DFT results

| formula | symmetry | case | method | remark | surface energy [J/m²] |
|---|---|---|---|---|---|
| CuAg2Mg(100) surface | I4/mmm | t_film = 10.0 Å | HSE | doubtful: it includes the strain energy of another functional's geometry | 0.98 |
| In2Al2AsSb3 | P3m1 | (11-20) surface, 11.0 Å film | LDA | doubtful: it includes the strain energy of another functional's geometry | 0.57 |